Computed values

## WMoP2Cl2 in P3m1
PBE+D3(BJ) results
lattice constant a: 3.124 Å
lattice constant c: 12.37 Å

## MoReS₄ in Pmmn, #59, nanosheet, 1 layer thick
PBE results
density of states within about 0.2 eV of the Fermi level: 0.508 states/eV per atom

## HfNCl in Pmmn
PBE+D3(BJ) results
remark: doubtful
electron effective mass: 0.53 electron masses

## In₃GaPAs₃ in Pmm2, #25
LDA results
formation energy: -0.2 eV per atom

## MoSi₂C₃ in P3m1, #156, neutral silicon-on-carbon antisite (next to 3 Mo and 1 Si), calculated in a cell of 24 atoms
PBE results
mean outward shift of the defect site's first shell of neighbours: 0.336 Å
largest shift of a host atom: 0.361 Å

## marcasite FeTe2 in Pnnm, (010) surface, 12.3 Å film
PBE results
remark: doubtful
density of states within about 0.2 eV of the Fermi level: 0.731 states/eV per atom

## HfO2 in P42/nmc, (100) surface, 3.6 Å film
HSE06@PBE results
ionization energy: 7.4 eV

## CoCuAl2 in P4/mmm
PET-OMat-S (machine-learned potential) results
shear modulus (Hill average): 66.29 GPa
Young's modulus (Hill average): 171.8 GPa
elastic constant C11: 192.7 GPa
elastic constant C12: 115.9 GPa
elastic constant C13: 120.9 GPa
elastic constant C33: 164.1 GPa